crystal; space group; system; method; specific surface energy [J m-2]
Sr2AuIn5; Cmcm; (021) surface; r²SCAN; 0.60